With r2SCAN+rVV10, we obtain for TiGeTe₆ [C2/m, #12] (at 300 K) a median group velocity of heat-carrying phonons along the direction of highest thermal conductivity of 1.4 km/s and a τ_median of heat carriers along the axis of largest κ of 11 ps.
With r²SCAN, we obtain for LaPdHg [P-62m] an electrical resistivity at 300 K of 50.0 μΩ-cm.